DFT results

formula; case; method; remark; result
O2 adsorbed on Ir(111) precovered with 9.7 O per nm²; 1.03 nm² cell; optB88-vdW//rev-vdW-DF2; "the same calculation in rev-vdW-DF2 missed its lab check on clean surfaces; the layer rearranges into a higher form than its reference, and a lower one may exist; the search may have missed a lower arrangement of the layer"; "adsorption energy (negative if bound) -0.48 eV; change in adsorption energy from the clean surface (positive if weaker) 1.13 eV"
HfI₄ on clean C54-TiSi₂(001); undissociated, 0.64 molecules/nm²; optB88-vdW; "not checked against measurements; the thin slab distorts; the surface is metastable, as it has a lower form"; adsorption energy (negative if bound) -4.63 eV
MeNH2 adsorbed on bare RuAl(110); undissociated, 1.00 molecules/nm²; rev-vdW-DF2; the same calculation in r2SCAN+rVV10 missed its lab check; adsorption energy (negative if bound) -1.24 eV
SF4 adsorbed on bare α-Al2O3(0001); coverage 0.73 per nm², intact; r2SCAN+rVV10; "not checked against measurements; partly dissociated, with a bond stretched by over 18%; at best metastable, as a reacted form is lower in r2SCAN+rVV10"; adsorption energy (negative if bound) -1.98 eV
MoBr4 adsorbed on Mo(110); -; RPBE//rev-vdW-DF2; "the same calculation in rev-vdW-DF2 missed its lab check; some starts fell apart, so it may be short-lived"; "adsorption energy (negative if bound) -4.08 eV; formation energy (against Mo(s), HBr(g) and H2(g)) -5.12 eV"
tBuNHNH2 adsorbed on α-cristobalite SiO2(101) with 4.9 single silanols per nm²; coverage 0.61 per nm², intact; RPBE-D3//r2SCAN+rVV10; the same calculation in r2SCAN+rVV10 missed its lab check; adsorption energy (negative if bound) -0.97 eV
SiCl₄ on the As-dimer-terminated GaAs(100)-(2×2) surface with one H on each dimer; undissociated, 0.78 molecules/nm²; RPBE-D3//r2SCAN+rVV10; not checked against measurements; adsorption energy (negative if bound) -0.42 eV
EtOH adsorbed on TiN(111), with a full layer of O in the places of the next N, and H on one O in three; undissociated, 1.08 molecules/nm²; rev-vdW-DF2; "not checked against measurements; an idealized termination"; adsorption energy (negative if bound) -0.74 eV
H₂O(ads) on Si-terminated MoSi₂(112), tetragonal phase; -; RPBE//rev-vdW-DF2; the same calculation in rev-vdW-DF2 missed its lab check; adsorption energy (negative if bound) -0.13 eV
Al(C₂H₅)₃ adsorbed on the Al/Co-terminated CoAl(110) surface; -; r2SCAN+rVV10//rev-vdW-DF2; "the same calculation in rev-vdW-DF2 missed its lab check; some starts fell apart, so it may be short-lived; the slab's lower magnetic state isn't used"; "adsorption energy (negative if bound) -1.89 eV; formation energy (against Al(s), CH4(g) and H2(g)) 2.99 eV"
SiPh(OMe)3 adsorbed on amorphous HfO2 with 6.7 OH per nm²; undissociated, 0.42 molecules/nm²; r2SCAN+rVV10; "not checked against measurements; one small patch, and a learned potential made the glass"; adsorption energy (negative if bound) -1.57 eV
MeCHO adsorbed on bare Cu2O(111); coverage 0.81 per nm², intact; ωB97M-V//r2SCAN+rVV10; "distant slab atoms move, so it may depend on the cell's size; the surface is metastable, as it has a lower form"; adsorption energy (negative if bound) -1.29 eV